DFT-PBEsol gives W2Ni4Al3Ge3 (I4/mmm) a formation energy of -0.15 eV/atom. DFT-PBEsol predicts that Rb2Na2TiTe4 (C222) (remark: without LO-TO splitting) has a highest zone-center phonon frequency of 285 cm-1. DFT-PBEsol predicts that RbAgZrF6 (P312) has a lowest optical phonon at the zone centre (negative if imaginary) of 27.82 cm⁻¹, a mean electronic relative permittivity of 2.132, a long-wavelength refractive index (mean over directions) of 1.460 and a birefringence (extraordinary less ordinary index) of -0.079. PET-OMAD-S+D3(BJ) (machine-learned potential) gives Mg2STe (I-42d) a volume of 26.4 Å³/atom. v2-sregTM predicts that Rh4Pt (I4/m) (lattice fixed to that of Rh4Ni) has a density of states within about 0.2 eV of the Fermi level of 1.280 states/eV per atom. PBEsol+DMFT gives CsCl-type TiCo a largest lasting moment of a d shell in the paramagnet of 0.484 μB, a largest instantaneous moment of a d shell of 1.626 μB and a mass enhancement of the quasiparticles of 1.707. r²SCAN+rVV10 predicts that Ge2O3 (R-3) has a volume of 13.2 Å³/atom. PBEsol+DMFT predicts that VTaC2 (R-3m) has a calculated band gap of 0.00 eV. SevenNet-l3i5 (machine-learned potential) predicts that HfTaMo2C4 (Cmmm) has a volume of 11.1 Å³/atom. r²SCAN+D3(BJ)-ATM predicts that Li2AcBSe4 (I-42m) has a static dielectric constant of 11.1. PET-MAD-S 1.6 (machine-learned potential) predicts that ordered Sc2Se2.5S0.5 (Pm) (remark: without LO-TO splitting) has a highest zone-center phonon frequency of 335 cm-1. hybrid DFT (HSE06) gives MgAu2GeS2Se2 (C2) a calculated band gap of 1.98 eV.